First-principles data

With r²SCAN, we obtain for Ba$_{2}$SiTe$_{4}$ (P2$_{1}$/m) a mean Si–neighbor distance (4 nearest neighbors) of 2.510 Å.

With r²SCAN, we obtain for GeNiRhSi$_{3}$ (Pm) a mean Si–neighbor distance (4 nearest neighbors) of 2.407 Å and a mean Ge–neighbor distance (4 nearest neighbors) of 2.458 Å.

Calculations on ordered Sr$_{2}$Si$_{0.5}$Ge$_{0.5}$O$_{4}$ (Pc) with HSE06 yield a mean Si–neighbor distance (4 nearest neighbors) of 1.640 Å and a mean Ge–neighbor distance (4 nearest neighbors) of 1.750 Å.

Calculations on Ge$_{2}$Si (C222$_{1}$) with r²SCAN yield a mean Si–neighbor distance (4 nearest neighbors) of 2.434 Å.